Calculated properties

When an O dangling bond (backed by two Hf) with Cl in place of the O near the interface of amorphous HfO2 on monolayer WSe2 (1.1 angstroms inside the HfO2 (amorphous) from interface 1) is calculated with r2SCAN+rVV10 (remark: one site in one model; not checked against measurements), the passivation reaction energy (negative if exothermic) exchanging atoms with Cl2 molecules and O2 molecules (Fermi level at mid-gap of monolayer WSe2) is 1.23 eV.